{"compound": "α-cristobalite SiO2(101) surface with 4.9 NH2/nm²", "system": "band of the bend of NH bonded to Hf and Si (one mode per cell) at the reacting site after the step N-H* + Hf(NEtMe)4 → N-Hf(NEtMe)3* + HNEtMe, in-plane cell area of 1.6 nm²", "method": "rev-vdW-DF2", "remark": "not checked against measurements; one of several forms of this termination; the product may have lower forms", "IR intensity per cell with the field normal to the surface [km/mol]": 73}
{"compound": "hydrogen-covered silicon (001) 2×1 surface", "system": "reaction SnH4(g) + H* → SnH3* + H2(g) (exchange with a surface group; the molecule's Sn atom gives one of its own H atoms to the leaving group, and takes the surface's) at a surface Si atom, A = 2.36 nm² per surface cell", "method": "transition-state theory on ωB97M-V//r2SCAN+rVV10", "remark": "not checked against measurements", "base-10 logarithm of the per-site rate (s⁻¹, per free site) of barrier crossing from the gas at 1 Torr and 400 °C": -10.2, "base-10 logarithm of the per-site rate (s⁻¹, per free site) of barrier crossing from the gas at 1 Torr and 600 °C": -6.7, "base-10 logarithm of the per-site rate (s⁻¹, per free site) of barrier crossing from the gas at 1 Torr and 800 °C": -4.4, "base-10 logarithm of the per-site rate (s⁻¹, per free site) of barrier crossing from the gas at 1 Torr and 1000 °C": -2.8, "log10[k(400 °C)/s⁻¹], starting from the adsorbed state": -2.7, "log10[k(600 °C)/s⁻¹], starting from the adsorbed state": 1.2}
{"compound": "amorphous InGaZnO4 (cooled at 3 K/ps)", "system": "O atom (neighbours Ga at 1.84 Å (which has 4 O), Zn at 1.99 Å (4 O), Zn at 2.05 Å (4 O), Zn at 2.10 Å (4 O)), defect-free, quenched sample 3", "method": "r2SCAN ΔSCF", "remark": "not checked against measurements; a learned potential made the glass", "O 1s core-level binding energy shift relative to the O average in the defect-free film [eV]": 0.35}
{"compound": "HfO2(-111) (monoclinic, hydroxylated, 2.3 terminal OH nm⁻² + 2.3 bridging OH nm⁻²)", "system": "Ga atom (bonded to 3 C, and to O of the surface) of intact adsorbed GaMe3, adsorbed at an areal density of 0.76/nm²", "method": "r2SCAN on r2SCAN+rVV10 geometries", "ground-state Bader charge of Ga [e]": 1.36, "Bader charge of Ga with the core hole (hole charge included) [e]": 1.64, "change in adsorbate Bader electron population from the ground state to the core-hole state (overestimates electron transfer)": 0.17}
{"compound": "amorphous oxide of In and Ga in the atomic ratio 1:1", "system": "O atom (bonded to 2 In and 1 Ga; 3.91 Å from the defect) at interstitial H (charge -1; as H on metal; nearest metals Ga at 1.5 Å, In at 1.9 Å, In at 3.1 Å, Ga at 3.2 Å and Ga at 3.2 Å)", "method": "r2SCAN meta-GGA", "remark": "such values missed their lab check; a learned potential made the glass; usually not the lowest form at this charge", "¹⁷O C_Q [MHz]": 5.52, "quadrupolar asymmetry": 0.08}
{"compound": "bare Ru(0001)", "system": "(cyclopentadienyl)tris(dimethylamido)hafnium adsorbed on a full inhibitor layer of diethyl sulfide (bound by Et2S → C2H5S* + C2H5*; 2.5 per nm²), 1.57 nm² cell", "method": "transition-state theory on r2SCAN+rVV10", "remark": "not checked against measurements; with estimated vibrations", "activation energy of non-dissociative desorption at 250 °C (Arrhenius) [eV]": 0.78, "log10 of the prefactor of molecular desorption in s⁻¹ at 250 °C": 19.1, "log10 of the first-order rate constant for molecular desorption in s⁻¹ at 150 °C": 9.7, "log10 of the first-order rate constant for molecular desorption in s⁻¹ at 250 °C": 11.5, "log10 of the first-order rate constant for molecular desorption in s⁻¹ at 350 °C": 12.7}